Simulation summary

- Rb3Ho2TmO6 (space group C2/m): r2SCAN meta-GGA electron effective mass for density of states calculations 1.3 m0, conduction band effective density of states N_c at room temperature 3.7e+19 cm⁻³, gap to the next-higher conduction band 0.93 eV, hole effective mass 2.2 m0, density of states effective mass of holes 6.7 m0, effective density of states for holes at room temperature 4.4e+20 cm⁻³
- HfVB2 (space group Amm2): r2SCAN meta-GGA elastic modulus c44 187 GPa, elastic modulus c55 194 GPa, elastic modulus c66 222 GPa
- Cr3MnPt12 (space group P4/mmm, No. 123): r2SCAN meta-GGA enthalpy of formation -0.38 eV/atom
- KTl4I5 (space group Immm): r2SCAN+SOC VB spin splitting 0.00 meV, valence-band spin-splitting strength α_v 0.00 eV Å, conduction-band spin splitting 0.00 meV, conduction band spin splitting parameter α_c 0.00 eV Å
- PdAuSb4 (space group P21/c, No. 14): r2SCAN meta-GGA 4d orbital population per Pd atom (occupied states) 9.2, centre of gravity of the occupied Pd 4d states with respect to the Fermi energy -3.93 eV, 5d orbital population per Au atom (occupied states) 9.5, centre of gravity of the occupied Au 5d states with respect to the Fermi energy -5.52 eV, 5s orbital population per Sb atom (occupied states) 1.8, centre of gravity of the occupied Sb 5s states with respect to the Fermi energy -9.41 eV
- Rb5O2F (space group Cmcm, No. 63): r2SCAN+rVV10 avg. Bader vol. (Rb) 29.5 Å^3, avg. Bader vol. (O) 23.8 Å^3, avg. Bader vol. (F) 19.1 Å^3
- CsSr2Cr2F11 (space group I4/mmm): r2SCAN+U avg. Bader vol. (Cs) 35.4 Å^3, avg. Bader vol. (Sr) 16.5 Å^3, avg. Bader vol. (Cr) 7.5 Å^3, avg. Bader vol. (F) 14.4 Å^3
- KTlCdF4 (space group I4mm, No. 107): r2SCAN meta-GGA in-plane (ab) electron effective mass 0.52 m0, effective electron mass in the c direction 15 m0